Calculated properties

With r2SCAN shifted to the HSE06 gap, we obtain for monoclinic Ba5(AsO4)3S in No. 11 a computed onset energy in excess of the band gap Eg of 0.25 eV, a threshold energy for direct absorption of 10 per micrometer of 6.49 eV, a direct absorption coefficient at 589 nm of 0.57 per μm and an ideal solar cell efficiency for a 0.5 μm thick absorber with direct absorption only of 14.7 %.